DFT results

HSE06 ΔSCF on r2SCAN+rVV10 geometries run on fluorinated (-111) face of monoclinic-phase HfO2 carrying 18.3 fluorine atoms per square nanometer, surface F atom (bonded to 3 Hf; 3.6 Å below the adsorbate-free surface's top heavy atom; one of 2 alike) beside intact adsorbed HfI4, coverage 0.76 per nm² (remark: its lab check passed, but had no case like this; the surface is metastable, as it has a lower form; at best metastable, as a reacted form is lower; a bond of the surface opens) finished: core-level F 1s binding energy (from the vacuum level of the adsorbate-free surface, calibrated to one measured line) = 692.65 eV